Q: What does DFT (r2SCAN) give for an O atom (bonded to 3 In; 3.58 Å from the defect) at interstitial H (charge +1; as a hydroxyl; nearest metals Ga at 2.5 Å, In at 2.6 Å, In at 2.8 Å, Zn at 2.8 Å and Ga at 2.8 Å) in glassy InGaZnO4 (remark: such values missed their lab check; a learned potential made the glass)?
A: The ¹⁷O quadrupole coupling constant (C_Q) is 5.15 MHz and the electric-field-gradient (EFG) asymmetry η is 0.09.